Simulation summary

orthorhombic PbSiO₄ [C222₁] by GGA-PBEsol -> heat of formation -1.68 eV/atom